PW91 run on Cu2Sb-type manganese aluminum germanide (P4/nmm, tetragonal), (001) facet, 5.8 Å film (remark: doubtful: it includes the strain energy of another functional's geometry) finished: surface formation energy = 1.2 J/m^2
GGA-PBE run on TiNbAlC (P-6m2), (11-20) surface, 4.6 Å film finished: surface formation energy = 2.5 J/m^2
r²SCAN run on Mg2ZnSi2 (P2/c, monoclinic), (001) facet, 13.3 Å film finished: surface formation energy = 0.8 J/m^2
WC run on stishovite (silicon dioxide) (P4_2/mnm, tetragonal), (110) facet, 14.8 Å film (remark: doubtful: it includes the strain energy of another functional's geometry) finished: surface formation energy = 1.3 J/m^2 [experiment: SiO2 (amorphous): mean surface energy = 0.259 J/m² (296 K, surface in air, HF solution calorimetry)]